At the r2SCAN level, orthorhombic ZnSiO$_{3}$ (zinc metasilicate) (Pbca, no. 61) shows a density of 4.24 g/cm³, an energy above competing phases of 29 meV/atom and a cohesive energy of 5.39 eV/atom. As measured, ZnSiO3 (ilmenite, R-3) has a density of 5.253 g/cm³ (X-ray density, powder X-ray diffraction).

According to r2SCAN+rVV10, orthorhombic tungsten(IV) telluride has a density of 9.23 g/cm³, an energy above competing phases of -72 meV/atom, a cohesive energy of 4.58 eV/atom and a states at Fermi level of 0.13 per eV per atom. In experiments on WTe2 (Pmn21), the density is 9.49 g/cm³ (orthorhombic).